Relaxed structures from a DFT study of the etch step (*Ge)2(*GeH)Ge• + Br2(g) → (*Ge)2(*GeH)GeBr + Br(g) (the dangling bond taking Br from Br2) on Ge(100)-(2×1), with one H on each dimer atom

They can include metastable forms, forms that only their symmetry keeps from distorting, and reference structures, such as a clean host or a free molecule. Many lattices were held, and may come from another functional. Learned potentials proposed many of the starting structures, and made any amorphous part.

A slab (2 Br, 56 Ge and 23 H atoms, net moment 1 μB), relaxed in r2SCAN+rVV10 with the first 32 atoms held:
81
Lattice="11.3135 0 0 0 11.3135 0 0 0 27.5" pbc="T T F"
H 3.677 0.849 6.007
H 9.331 0.846 6
H 4.808 1.98 6.007
H 10.467 1.982 6
H 0.846 3.674 6
H 6.505 3.677 6.007
H 1.982 4.811 6
H 7.637 4.808 6.007
H 3.674 6.503 6
H 9.334 6.505 6.007
H 4.811 7.639 6
H 10.465 7.637 6.007
H 0.849 9.334 6.007
H 6.503 9.331 6
H 1.98 10.465 6.007
H 7.639 10.467 6
Ge 2.828 0 6.937
Ge 8.485 0 6.937
Ge 0 2.828 6.937
Ge 5.657 2.828 6.937
Ge 2.828 5.657 6.937
Ge 8.485 5.657 6.937
Ge 0 8.485 6.937
Ge 5.657 8.485 6.937
Ge 1.414 1.414 8.352
Ge 7.071 1.414 8.352
Ge 4.243 4.243 8.352
Ge 9.899 4.243 8.352
Ge 1.414 7.071 8.352
Ge 7.071 7.071 8.352
Ge 4.243 9.899 8.352
Ge 9.899 9.899 8.352
Ge 11.278 0.028 9.772
Ge 8.502 2.803 9.771
Ge 2.814 2.851 9.766
Ge 0.027 5.634 9.759
Ge 5.642 5.657 9.759
Ge 2.846 8.47 9.764
Ge 8.463 8.517 9.761
Ge 5.682 11.296 9.764
Ge 4.262 1.429 11.102
Ge 7.064 4.222 11.118
Ge 9.91 7.084 11.075
Ge 1.415 9.912 11.1
Ge 4.236 7.051 11.229
Ge 9.871 1.408 11.288
Ge 1.415 4.238 11.258
Ge 7.069 9.904 11.264
Ge 8.503 5.661 12.428
Ge 2.85 0.026 12.464
Ge 5.654 2.815 12.531
Ge 0.001 8.496 12.463
Ge 0.004 2.822 12.72
Ge 2.817 5.677 12.715
Ge 5.656 8.457 12.675
Ge 8.45 11.306 12.789
Ge 4.16 9.926 13.947
Ge 1.496 1.328 14.023
Ge 4.292 4.196 14.036
Ge 9.839 4.344 13.983
Ge 7.18 7.014 13.97
Ge 1.329 7.161 14.022
Ge 9.986 9.815 14.041
Ge 6.963 1.501 14.156
Ge 6.216 5.161 15.232
Ge 8.02 3.405 15.303
Ge 10.785 6.186 15.285
Ge 9.016 7.949 15.293
Ge 2.323 9.015 15.278
Ge 0.547 10.775 15.296
Ge 3.227 2.43 15.352
Ge 5.197 1.009 15.866
H 4.976 10.893 16.397
H 2.705 2.943 16.709
H 8.487 3.135 16.743
H 11.162 5.777 16.726
H 8.593 8.326 16.728
H 2.715 8.625 16.718
H 0.171 11.177 16.74
Br 5.633 5.988 17.342
Br 5.882 2.073 17.875

A slab (2 Br, 56 Ge and 23 H atoms, net moment 1 μB), relaxed in r2SCAN+rVV10 with the first 32 atoms held:
81
Lattice="11.3135 0 0 0 11.3135 0 0 0 27.5" pbc="T T F"
H 3.677 0.849 6.007
H 9.331 0.846 6
H 4.808 1.98 6.007
H 10.467 1.982 6
H 0.846 3.674 6
H 6.505 3.677 6.007
H 1.982 4.811 6
H 7.637 4.808 6.007
H 3.674 6.503 6
H 9.334 6.505 6.007
H 4.811 7.639 6
H 10.465 7.637 6.007
H 0.849 9.334 6.007
H 6.503 9.331 6
H 1.98 10.465 6.007
H 7.639 10.467 6
Ge 2.828 0 6.937
Ge 8.485 0 6.937
Ge 0 2.828 6.937
Ge 5.657 2.828 6.937
Ge 2.828 5.657 6.937
Ge 8.485 5.657 6.937
Ge 0 8.485 6.937
Ge 5.657 8.485 6.937
Ge 1.414 1.414 8.352
Ge 7.071 1.414 8.352
Ge 4.243 4.243 8.352
Ge 9.899 4.243 8.352
Ge 1.414 7.071 8.352
Ge 7.071 7.071 8.352
Ge 4.243 9.899 8.352
Ge 9.899 9.899 8.352
Ge 11.287 0.024 9.764
Ge 8.503 2.816 9.774
Ge 2.807 2.854 9.764
Ge 0.006 5.641 9.776
Ge 5.642 5.673 9.765
Ge 2.854 8.466 9.768
Ge 8.47 8.498 9.768
Ge 5.679 11.285 9.766
Ge 4.239 1.41 11.09
Ge 7.091 4.275 11.126
Ge 9.857 7.048 11.139
Ge 1.412 9.901 11.094
Ge 9.892 1.412 11.264
Ge 1.413 4.25 11.257
Ge 4.269 7.083 11.259
Ge 7.067 9.879 11.259
Ge 5.671 2.82 12.448
Ge 2.822 0.004 12.462
Ge 0.001 8.475 12.456
Ge 8.37 5.752 12.581
Ge 11.303 2.843 12.719
Ge 2.843 5.676 12.717
Ge 8.475 11.29 12.733
Ge 5.653 8.496 12.778
Ge 1.486 1.35 14.003
Ge 6.981 1.471 14.017
Ge 4.316 4.154 13.985
Ge 9.806 4.351 13.992
Ge 1.357 7.163 14.015
Ge 9.987 9.806 14.012
Ge 4.15 10.004 14.064
Ge 7.001 7.184 14.461
Ge 5.096 0.575 15.316
Ge 3.334 2.331 15.279
Ge 8.014 3.294 15.277
Ge 6.203 5.001 15.326
Ge 10.845 6.152 15.291
Ge 2.274 9.042 15.31
Ge 0.513 10.804 15.275
Ge 9.143 7.956 15.395
Br 5.822 8.496 16.367
H 2.923 2.744 16.707
H 8.358 2.913 16.733
H 11.262 5.746 16.722
H 0.1 11.202 16.711
H 5.474 0.258 16.774
H 2.609 8.654 16.761
H 8.957 8.4 16.859
Br 5.518 4.999 17.564

A slab (2 Br, 56 Ge and 23 H atoms, net moment 1 μB), relaxed in r2SCAN+rVV10 with the first 32 atoms held:
81
Lattice="11.3135 0 0 0 11.3135 0 0 0 27.5" pbc="T T F"
H 3.677 0.849 6.007
H 9.331 0.846 6
H 4.808 1.98 6.007
H 10.467 1.982 6
H 0.846 3.674 6
H 6.505 3.677 6.007
H 1.982 4.811 6
H 7.637 4.808 6.007
H 3.674 6.503 6
H 9.334 6.505 6.007
H 4.811 7.639 6
H 10.465 7.637 6.007
H 0.849 9.334 6.007
H 6.503 9.331 6
H 1.98 10.465 6.007
H 7.639 10.467 6
Ge 2.828 0 6.937
Ge 8.485 0 6.937
Ge 0 2.828 6.937
Ge 5.657 2.828 6.937
Ge 2.828 5.657 6.937
Ge 8.485 5.657 6.937
Ge 0 8.485 6.937
Ge 5.657 8.485 6.937
Ge 1.414 1.414 8.352
Ge 7.071 1.414 8.352
Ge 4.243 4.243 8.352
Ge 9.899 4.243 8.352
Ge 1.414 7.071 8.352
Ge 7.071 7.071 8.352
Ge 4.243 9.899 8.352
Ge 9.899 9.899 8.352
Ge 11.278 0.028 9.771
Ge 8.501 2.804 9.77
Ge 2.815 2.851 9.765
Ge 0.027 5.635 9.758
Ge 5.64 5.659 9.759
Ge 2.844 8.47 9.763
Ge 8.461 8.519 9.758
Ge 5.682 11.296 9.764
Ge 4.26 1.428 11.103
Ge 7.061 4.222 11.116
Ge 9.908 7.084 11.071
Ge 1.414 9.911 11.097
Ge 4.23 7.051 11.229
Ge 9.87 1.409 11.287
Ge 1.413 4.236 11.257
Ge 7.067 9.904 11.264
Ge 8.502 5.662 12.422
Ge 2.849 0.022 12.463
Ge 5.652 2.816 12.532
Ge 0 8.494 12.458
Ge 0 2.823 12.718
Ge 2.814 5.675 12.714
Ge 5.655 8.459 12.676
Ge 8.449 11.308 12.786
Ge 1.491 1.327 14.016
Ge 4.288 4.195 14.037
Ge 9.835 4.346 13.981
Ge 7.179 7.014 13.962
Ge 1.328 7.161 14.019
Ge 9.986 9.815 14.035
Ge 4.163 9.932 13.95
Ge 6.965 1.504 14.156
Ge 6.211 5.167 15.23
Ge 3.219 2.427 15.346
Ge 8.016 3.412 15.304
Ge 10.783 6.188 15.282
Ge 9.015 7.951 15.285
Ge 2.323 9.018 15.279
Ge 0.545 10.775 15.292
Ge 5.193 1.011 15.859
H 4.988 10.906 16.427
H 2.697 2.938 16.705
H 8.485 3.143 16.743
H 11.154 5.781 16.725
H 8.593 8.334 16.718
H 2.709 8.625 16.72
H 0.167 11.179 16.735
Br 5.638 6.005 17.337
Br 5.865 2.121 17.851
